Al(iPr-amd) adsorbed on Al/Cu-terminated θ-CuAl2(101), iPr-amd: N,N'-diisopropylacetamidinate; rev-vdW-DF2; shortest bond from adsorbate Al to surface Cu: 2.54 Å; shortest bond from adsorbate Al to surface Al: 2.75 Å; Al-C bond length within the adsorbate: 2.38 Å; longest C-C bond length within the adsorbate: 1.53 Å; longest Al-N bond length within the adsorbate: 1.95 Å; longest C-N bond length within the adsorbate: 1.46 Å